Simulation summary

With PBE0-D3(BJ) on r2SCAN+rVV10 geometries, we obtain for one NO molecule in low-density a-SiO$_{2}$ (remark: not checked against measurements; the glass is a bond-switching model; the search can miss sites where the gas takes an electron or reacts; in some cells what the saddle joins is unconfirmed, or the top is approximate, as no saddle converged) a permeation energy barrier ΔE$_{perm}$ (top of the easiest pathway through the glass, with the free gas as zero), median value for 5 cells of -0.15 eV and a median diffusion barrier over 5 cells (highest point on the lowest-barrier path through the glass, relative to the lowest-energy site) of 0.12 eV.

With optB88-vdW//rev-vdW-DF2, we obtain for CH$_{3}$CH$_{2}$OH* → CH$_{3}$CHOH* + H* on Cp-precovered Ir(111) (1.9 Cp/nm²) (supercell area of 1.61 nm²) (remark: the same calculation in rev-vdW-DF2 missed its lab check on clean surfaces' barriers; the layer has a lower arrangement that the search missed; it binds differently on the clean surface; the clean surface's cell may differ in width) a change in transition-state energy from the clean surface, with both energies relative to the gas of 0.12 eV.